Computed values

Crystal  System  Functional  Remark  Result
Tl-doped Si3Ge (P-4m2, 1.5×10²¹ cm⁻³, 12.5% of Ge sites substituted)  ordered alloy, periodic dopants in charge state q = 0, undoped lattice parameters from r2SCAN, w/o SOC  TASK on r2SCAN geometries  the same calculation in HSE06 missed its lab check  theoretical energy gap change of the dopant-free host with an equal number of holes in a homogeneous neutralizing background 0.034 eV; Drude effective mass of the pure host with as many valence-band holes on a homogeneous negative background 0.345 m₀; ħω_p (unscreened, undoped host with jellium background, equal hole density) 2.45 eV
F-43m InSb host with tellurium incorporated at 1.56% of the antimony lattice positions (2.3×10²⁰ cm⁻³)  periodic dopant array, charge state q = 0, cell fixed to the undoped r2SCAN+rVV10 lattice, no SOC  TASK on r2SCAN geometries  the same calculation in HSE06 missed its lab check  theoretical energy gap change of the dopant-free host with an equal number of excess electrons in a homogeneous neutralizing background -0.005 eV
BP (F-43m) with 6.25% of the P atoms replaced by Si (2.7×10²¹ cm⁻³)  periodic neutral impurities, r2SCAN lattice of the undoped host, spin-orbit coupling neglected  TASK on r2SCAN geometries  the same calculation in HSE06 missed its lab check  theoretical energy gap change of the dopant-free host with an equal number of holes in a homogeneous neutralizing background 0.040 eV; Drude effective mass of the pure host with as many valence-band holes on a homogeneous negative background 0.404 m₀; ħω_p (unscreened, undoped host with jellium background, equal hole density) 3.02 eV
wurtzite CdSe (P63mc) with Br on 6.25% of the Se sites (1.1×10²¹ cm⁻³)  periodic array of neutral dopants, at the undoped r2SCAN+rVV10 lattice, no spin-orbit coupling  HSE06 on r2SCAN geometries  this method missed its lab check  theoretical energy gap change of the dopant-free host with an equal number of excess electrons in a homogeneous neutralizing background -0.128 eV; blue shift of the absorption edge of the undoped host at the same electron concentration in jellium 1.534 eV; m*_opt (undoped host + jellium, same electron concentration) 0.433 m₀; unscreened ħω_p (undoped host, same electron count, jellium background) 1.87 eV
InAlP2 (P-4m2) with 3.12% Se substitution for P (6.8×10²⁰ cm⁻³)  ordered alloy, periodic dopants in charge state q = 0, undoped lattice parameters from r2SCAN, w/o SOC  r2SCAN  the same calculation in HSE06 missed its lab check  theoretical energy gap change of the dopant-free host with an equal number of excess electrons in a homogeneous neutralizing background -0.010 eV
F-43m SiGe host with beryllium incorporated at 3.12% of the germanium lattice positions (7.3×10²⁰ cm⁻³)  ordered alloy, periodic dopants in charge state q = 0, undoped lattice parameters from r2SCAN, w/o SOC  TASK on r2SCAN geometries  the same calculation in HSE06 missed its lab check  theoretical energy gap change of the dopant-free host with an equal number of holes in a homogeneous neutralizing background 0.035 eV; Drude effective mass of the pure host with as many valence-band holes on a homogeneous negative background 0.323 m₀; ħω_p (unscreened, undoped host with jellium background, equal hole density) 2.50 eV
wurtzite CdSe (P63mc) with Ga on 2.78% of the Cd sites (4.9×10²⁰ cm⁻³)  periodic array of neutral dopants, at the undoped r2SCAN+rVV10 lattice, no spin-orbit coupling  LAK on r2SCAN geometries  the same calculation in HSE06 missed its lab check  theoretical energy gap change of the dopant-free host with an equal number of excess electrons in a homogeneous neutralizing background -0.003 eV; blue shift of the absorption edge of the undoped host at the same electron concentration in jellium 1.158 eV; m*_opt (undoped host + jellium, same electron concentration) 0.337 m₀; unscreened ħω_p (undoped host, same electron count, jellium background) 1.41 eV
GaSb (F-43m) with Ge on 6.25% of the Sb sites (1.1×10²¹ cm⁻³)  periodic array of neutral dopants, at the undoped r2SCAN+rVV10 lattice, no spin-orbit coupling  HSE06 on r2SCAN geometries  this method missed its lab check  theoretical energy gap change of the dopant-free host with an equal number of holes in a homogeneous neutralizing background -0.028 eV; optical gap widening in a charged cell of the undoped host with as many holes and a uniform negative background 0.669 eV; Drude effective mass of the pure host with as many valence-band holes on a homogeneous negative background 0.349 m₀; ħω_p (unscreened, undoped host with jellium background, equal hole density) 2.08 eV
α-phase Ga2O3 (R-3c) where Zr occupies 1.56% of the Ga sites, dopant density 6.5 × 10²⁰ cm⁻³  periodic neutral impurities, r2SCAN lattice of the undoped host, spin-orbit coupling neglected  TASK on r2SCAN geometries  the same calculation in HSE06 missed its lab check  theoretical energy gap change of the dopant-free host with an equal number of excess electrons in a homogeneous neutralizing background -0.018 eV; m*_opt (undoped host + jellium, same electron concentration) 0.387 m₀; unscreened ħω_p (undoped host, same electron count, jellium background) 1.52 eV